When the (010) surface of FeCo3Pt (P21/m) (7.2 Å film) is calculated with DFT (r2SCAN), the average nearest-neighbor distance is 2.419 angstrom, the distance between the top and bottom atomic planes of the slab is 5.543 angstrom and the shortest nearest-neighbor distance is 2.379 angstrom.

We ran DFT (r2SCAN) on a Co2Pt2Ni7(1 0 0) slab (C2/m, no. 12) (film 11.4 angstroms in thickness) and found that its average nearest-neighbor distance is 2.433 angstrom, its distance between the top and bottom atomic planes of the slab is 11.07 angstrom and its shortest nearest-neighbor distance is 2.356 angstrom.

When an InSnBr3(11-20) slab (R3c, no. 161) (film 4.0 angstroms in thickness) is calculated with DFT (PBEsol), the average nearest-neighbor distance is 2.717 angstrom, the distance between the top and bottom atomic planes of the slab is 5.615 angstrom and the shortest nearest-neighbor distance is 2.626 angstrom.

We ran hybrid DFT (HSE06) on a BaCa2P2(10-11) slab (P-3m1, no. 164) (film 7.2 angstroms in thickness) and found that its average nearest-neighbor distance is 2.928 angstrom, its distance between the top and bottom atomic planes of the slab is 5.569 angstrom and its shortest nearest-neighbor distance is 2.814 angstrom.

We ran DFT (r2SCAN) on a Ba3O2(1 1 0) slab (I41md, no. 109) (film 8.2 angstroms in thickness) and found that its average nearest-neighbor distance is 2.419 angstrom, its distance between the top and bottom atomic planes of the slab is 7.823 angstrom and its shortest nearest-neighbor distance is 2.285 angstrom.

We ran DFT (r2SCAN) on an elemental bismuth(11-20) slab (P63/mmc, no. 194) (film 10.7 angstroms in thickness) and found that its average nearest-neighbor distance is 3.017 angstrom, its distance between the top and bottom atomic planes of the slab is 7.872 angstrom and its shortest nearest-neighbor distance is 2.994 angstrom.

When the (100) surface of Ba2Cu2O3 (C2/m) (12.9 Å film) is calculated with hybrid DFT (HSE06), the average nearest-neighbor distance is 1.984 angstrom, the distance between the top and bottom atomic planes of the slab is 10.48 angstrom and the shortest nearest-neighbor distance is 1.769 angstrom.

We ran DFT (r2SCAN) on the (010) surface of Sc4CN (C2/m) (9.7 Å film) and found that its average nearest-neighbor distance is 2.149 angstrom, its distance between the top and bottom atomic planes of the slab is 8.212 angstrom and its shortest nearest-neighbor distance is 2.030 angstrom.

When the (11-20) surface of TiV2C2 (R-3m) (7.3 Å film) is calculated with DFT (r2SCAN), the average nearest-neighbor distance is 1.965 angstrom, the distance between the top and bottom atomic planes of the slab is 5.916 angstrom and the shortest nearest-neighbor distance is 1.882 angstrom.

When the (11-20) surface of InNiO3 (R3c) (5.2 Å film) is calculated with DFT (r2SCAN), the average nearest-neighbor distance is 1.917 angstrom, the distance between the top and bottom atomic planes of the slab is 4.241 angstrom and the shortest nearest-neighbor distance is 1.823 angstrom.

We ran DFT (r2SCAN) on a PdTeI(0 0 1) slab (P42/mmc, no. 131) (film 8.4 angstroms in thickness) and found that its average nearest-neighbor distance is 2.669 angstrom, its distance between the top and bottom atomic planes of the slab is 6.177 angstrom and its shortest nearest-neighbor distance is 2.608 angstrom.

When the (010) surface of Ba2CN2I2 (C2/m) (7.1 Å film) is calculated with hybrid DFT (HSE06), the average nearest-neighbor distance is 2.248 angstrom, the distance between the top and bottom atomic planes of the slab is 6.229 angstrom and the shortest nearest-neighbor distance is 1.223 angstrom.

We ran DFT (r2SCAN) on the (101) surface of FePt2 (I41/amd) (7.6 Å film) and found that its average nearest-neighbor distance is 2.575 angstrom, its distance between the top and bottom atomic planes of the slab is 6.593 angstrom and its shortest nearest-neighbor distance is 2.488 angstrom.

When a SrCaGe(1 0 0) slab (P4/nmm, no. 129) (film 17.1 angstroms in thickness) is calculated with DFT (r2SCAN), the average nearest-neighbor distance is 3.011 angstrom, the distance between the top and bottom atomic planes of the slab is 15.60 angstrom and the shortest nearest-neighbor distance is 2.863 angstrom.

When a Nb3Rh(1 1 0) slab (Fm-3m, no. 225) (film 6.8 angstroms in thickness) is calculated with DFT (r2SCAN), the average nearest-neighbor distance is 2.720 angstrom, the distance between the top and bottom atomic planes of the slab is 4.561 angstrom and the shortest nearest-neighbor distance is 2.679 angstrom.

We ran DFT (PBEsol) on a SrSbS2I(0 1 0) slab (P21/m, no. 11) (film 13.1 angstroms in thickness) and found that its average nearest-neighbor distance is 2.680 angstrom, its distance between the top and bottom atomic planes of the slab is 10.85 angstrom and its shortest nearest-neighbor distance is 2.399 angstrom.